First-principles data

[r²SCAN+rVV10] Ba2CdBr6 (space group P-62m): volumetric mass density = 5.35 g/cm³, energy of cohesion = 3.59 eV per atom
[r²SCAN+rVV10] In2SeS (space group P4/nmm): volumetric mass density = 6.06 g/cm³, decomposition energy (negative if stable) = 40 meV per atom, energy of cohesion = 3.41 eV per atom
[r2SCAN] La2(CN2)NCl (space group Cmmm): volumetric mass density = 4.77 g/cm³, decomposition energy (negative if stable) = -96 meV per atom, energy of cohesion = 6.05 eV per atom
[r2SCAN] O3-LiFeO2: volumetric mass density = 4.35 g/cm³, energy of cohesion = 4.85 eV per atom; vs measured: LiFeO2 (cubic, Fm-3m): density 4.368 g/cm³ (single crystal)
[r2SCAN] ScSBr (space group P42/mmc): volumetric mass density = 3.43 g/cm³, decomposition energy (negative if stable) = 16 meV per atom, energy of cohesion = 4.86 eV per atom
[r2SCAN] CsNbMoO6 (space group Cc): volumetric mass density = 4.85 g/cm³, energy of cohesion = 5.84 eV per atom
[r2SCAN] Ag2CuSbS4 (space group Pmn21): volumetric mass density = 4.91 g/cm³, decomposition energy (negative if stable) = 23 meV per atom, energy of cohesion = 3.21 eV per atom
[r²SCAN+rVV10] CsK2InP2 (space group Ibam): volumetric mass density = 3.18 g/cm³, decomposition energy (negative if stable) = 54 meV per atom, energy of cohesion = 2.56 eV per atom
[r2SCAN] CaIrSi3 (space group I4mm): volumetric mass density = 6.08 g/cm³, decomposition energy (negative if stable) = -5 meV per atom, energy of cohesion = 5.31 eV per atom, DOS at the Fermi level = 0.37 per eV per atom
[r²SCAN+rVV10] ZnSb2 (space group P43212): volumetric mass density = 6.37 g/cm³, decomposition energy (negative if stable) = 73 meV per atom, energy of cohesion = 2.41 eV per atom
[PBEsol] Hf3GeO8 (space group I-42m): volumetric mass density = 9.50 g/cm³
[r2SCAN] BaAuSi (space group P63/mmc): volumetric mass density = 7.38 g/cm³, decomposition energy (negative if stable) = 49 meV per atom, energy of cohesion = 4.04 eV per atom, DOS at the Fermi level = 0.68 per eV per atom